Al3Zr12Mg (space group P4/mmm, No. 123), lead on the aluminum site (site 2 of 2), 1/6 substitution by r²SCAN → density of states within about 0.4 eV of the Fermi level 0.876 states/eV per atom